cubic molybdenum in Im-3m, no. 229, Al_Mo-B_i pair, supercell of 108 sites, pair distance 2.21 Å, 4 shared host neighbours, B with 5 neighbouring Mo by DFT-r2SCAN → excess relaxation volume of the pair over the two separated defects combined 0.2 Å³, max. displacement of a matrix atom 0.40 angstrom, Al Bader charge 1.27 e, d_min(Al-Mo) 2.76 angstrom, offset Δr(Al) from the lattice site 0.01 angstrom, B Bader charge -1.25 e
Ru in P63/mmc, Ti-S pair (Ti on Ru's site and S on Ru's site), 96-site supercell, 3.75 Å apart, on lattice sites 4.27 Å apart, sharing 3 host neighbours by DFT-r2SCAN → excess relaxation volume of the pair over the two separated defects combined 0.7 Å³, max. displacement of a matrix atom 0.07 angstrom, Ti Bader charge 1.43 e, d_min(Ti-Ru) 2.66 angstrom, offset Δr(Ti) from the lattice site 0.00 angstrom, S Bader charge -0.51 e
cubic copper in Fm-3m, no. 225, Ag_Cu-B_i pair, supercell of 108 sites, pair distance 2.93 Å, 3 shared host neighbours, B with 6 neighbouring Cu by DFT-r2SCAN → excess relaxation volume of the pair over the two separated defects combined -0.4 Å³, max. displacement of a matrix atom 0.24 angstrom, Ag Bader charge -0.11 e, d_min(Ag-Cu) 2.61 angstrom, offset Δr(Ag) from the lattice site 0.04 angstrom, B Bader charge -0.25 e